According to HSEsol, YPd₅Te (space group P4/mmm) has a DOS near EF (about ±0.2 eV) of 0.244 states/eV per atom.

At the r2SCAN meta-GGA level, LaZnAl (space group P6₃mc) (shear strain of +3.38% between the [11-20] and [1-100] directions) (remark: doubtful: the average over energy may be far from the value at the Fermi level itself, and can even change the other way) shows a DOS near EF (about ±0.2 eV) of 0.148 states/eV per atom.

At the DFT (PBEsol) level, CsLaGe2O6 (space group P4/mmm) (on the lattice of CsLaSn2O6) shows a DOS near EF (about ±0.2 eV) of 0.224 states/eV per atom.

At the N12-SX level, Sc₂TiPd (space group P4/mmm) (in the unit cell of Sc₂ZrPd) (remark: doubtful) shows a DOS near EF (about ±0.2 eV) of 0.790 states/eV per atom and a mean Fermi velocity ⟨vF⟩ of 4.153 10⁵ m/s.

According to OFR2, MgSn₂Sb₂ (space group R-3m) has a DOS near EF (about ±0.2 eV) of 0.262 states/eV per atom.

At the HSE06 hybrid DFT level, Mg4Au3Pb (space group R-3m) shows a DOS near EF (about ±0.2 eV) of 0.271 states/eV per atom.

At the r2SCAN meta-GGA level, rocksalt tantalum(IV) carbide (space group Fm-3m) shows a DOS near EF (about ±0.2 eV) of 0.295 states/eV per atom and a mean Fermi velocity ⟨vF⟩ of 10.19 10⁵ m/s.

At the r2SCAN meta-GGA level, CaAu₃Ga (space group I4mm) (in the unit cell of SrAu₃Ga) (remark: doubtful: it relaxed to a cell whose proportions differ from the given one's by over 8%) shows a DOS near EF (about ±0.2 eV) of 0.404 states/eV per atom.

At the optB88-vdW level, Fe6CN2 (space group P-31m) (at 20 GPa) shows a DOS near EF (about ±0.2 eV) of 1.092 states/eV per atom, a DOS spin polarization near EF of -34.55 % and a highest spin magnetic moment among all atomic sites of 1.052 μ_B.

According to DFT (PBEsol), CrRu₂Ir₆ (space group C2/m) (under biaxial strain of +1.6% in the (001) plane, other dimensions fixed) has a DOS near EF (about ±0.2 eV) of 0.942 states/eV per atom, a strain-induced change in total energy of 17.99 meV atom⁻¹ and a mean in-plane normal stress in the tension-positive convention of 12.52 GPa.

At the r2SCAN meta-GGA level, CoCu₃ (space group Pmmn) (remark: not the ground state; doubtful: the cell isn't fully relaxed) shows a DOS near EF (about ±0.2 eV) of 0.522 states/eV per atom, a DOS spin polarization near EF of -37.91 % and a highest spin magnetic moment among all atomic sites of 1.840 μ_B.

According to DFT (PBEsol), Au₄Ag₂Sn₃ (space group C2/m) has a DOS near EF (about ±0.2 eV) of 0.304 states/eV per atom, a G_VRH of 17.29 GPa, a Young's modulus E in the Hill approximation of 48.95 GPa, a polycrystalline Poisson's ratio ν (Hill average) of 0.416, a longitudinal wave velocity of the polycrystalline aggregate of 3.066 km/s and a transverse acoustic velocity vT in polycrystalline form of 1.164 km/s.

According to r2SCAN+rVV10, Hf2Co7 (space group C2/m) has a DOS near EF (about ±0.2 eV) of 0.996 states/eV per atom, a DOS spin polarization near EF of -60.56 % and a highest spin magnetic moment among all atomic sites of 1.733 μ_B.

According to BEEF-vdW, CrRu₃ (space group Pm-3m) has a DOS near EF (about ±0.2 eV) of 1.165 states/eV per atom, a mean Fermi velocity ⟨vF⟩ of 4.111 10⁵ m/s, a G_VRH of 157.3 GPa, a Young's modulus E in the Hill approximation of 397.7 GPa, an elastic stiffness constant C11 of 412.1 GPa and an elastic stiffness constant C12 of 215.3 GPa.

According to BEEF-vdW, Pd₅AuBi₄ (space group Immm) (8 GPa) has a DOS near EF (about ±0.2 eV) of 0.444 states/eV per atom.

At the rSCAN level, Pd₇Sb (space group Fm-3m) shows a DOS near EF (about ±0.2 eV) of 1.154 states/eV per atom.